Calculated properties

crystal, symmetry, system, method, share of the mode's kinetic energy (on the defect's B), share of the mode's kinetic energy (on an N 1.53 Å from the defect's B), "share of the mode's kinetic energy (on an N 1.52 Å from the defect's B, the higher in share of 2 such)", "share of the mode's kinetic energy (on an N 1.52 Å from the defect's B, the lower in share of 2 such)", angle of the motion from the c axis (for the defect's B) [degrees]
wurtzite GaN, "P6_3mc, No. 186", "B_{Ga}–V_{N} complex, charge +3, Cs symmetry, local vibrational mode: the 2nd highest of 9", r2SCAN, 0.66, 0.10, 0.10, 0.08, 19